Simulation summary

Compound  Symmetry  Case  Method  Result
WMoC(10$\bar{1}$0) surface  #164  10.5 Å film  PBEsol  mean density of states in a window of roughly ±0.2 eV centred on E$_F$ 0.632 states/eV per atom
SrPtAs  P-6m2  (11-20) surface, 6.4 Å film  HSE06  mean density of states in a window of roughly ±0.2 eV centred on E$_F$ 0.681 states/eV per atom
MoGeSi  P4/nmm  (100) surface, 3.4 Å film  PBEsol  mean density of states in a window of roughly ±0.2 eV centred on E$_F$ 0.304 states/eV per atom
YPt$_2$Ga  -  (10$\bar{1}$0)-oriented film, about 11 Å thick (on the ordered crystal's own axes), with Pd for the outermost Pt  WC  mean density of states in a window of roughly ±0.2 eV centred on E$_F$ 0.540 states/eV per atom
Ba3In2Ge2  Immm  (100) surface, 11.2 Å film  PBEsol  mean density of states in a window of roughly ±0.2 eV centred on E$_F$ 1.062 states/eV per atom
Sn$_5$Se$_5$S(100) surface  #12  12.2 Å film  HSE12s  mean density of states in a window of roughly ±0.2 eV centred on E$_F$ 0.422 states/eV per atom
VCu$_2$(10$\bar{1}$1) surface  #191  10.0 Å film  r2SCAN  mean density of states in a window of roughly ±0.2 eV centred on E$_F$ 0.525 states/eV per atom
PtNi$_2$Si$_3$(11$\bar{2}$0) surface  #160  3.7 Å film  MS0  mean density of states in a window of roughly ±0.2 eV centred on E$_F$ 0.623 states/eV per atom
CaAuBi2  I4/mmm  (100) surface, 11.7 Å film  r2SCAN  mean density of states in a window of roughly ±0.2 eV centred on E$_F$ 0.449 states/eV per atom
TiMo$_2$Ga$_2$(100) surface  #127  13.3 Å film  HSE06  mean density of states in a window of roughly ±0.2 eV centred on E$_F$ 0.472 states/eV per atom
Ca$_3$RhIn$_3$Ge$_2$  -  (10$\bar{1}$0)-oriented film, about 13 Å thick (on the ordered crystal's own axes), with Y for the outermost Ca  optPBE-vdW  mean density of states in a window of roughly ±0.2 eV centred on E$_F$ 0.590 states/eV per atom
Ni$_2$H(10$\bar{1}$0) surface  #164  10.9 Å film  r2SCAN+rVV10  mean density of states in a window of roughly ±0.2 eV centred on E$_F$ 0.800 states/eV per atom; spin polarization around the Fermi energy -58.04 %; maximum local spin moment 0.733 Bohr magnetons